According to PET-OMat-S (machine-learned potential), Zr2NiIr3 in R-3m, no. 166 (remark: doubtful: the cell and its end members may not have kept one structure) has an E_mix (ref. ZrNi2 and ZrIr2, both Fd-3m) of -56.76 meV/atom.

At the r2SCAN+rVV10 level, Zr2Ni3Ir in R-3m, no. 166 (remark: doubtful: it includes the strain energy of another functional's geometry) shows an E_mix (ref. ZrNi2 and ZrIr2, both Fd-3m) of -84.36 meV/atom.